Calculated properties

1. ordered Al0.25Ga0.75P [P-43m]: GFN1-xTB (tight binding) mixing energy relative to AlP and GaP in the F-43m structure -34.49 meV atom⁻¹
2. ordered Al0.75Ga0.25P [P-43m]: GFN1-xTB (tight binding) mixing energy relative to AlP and GaP in the F-43m structure -35.37 meV atom⁻¹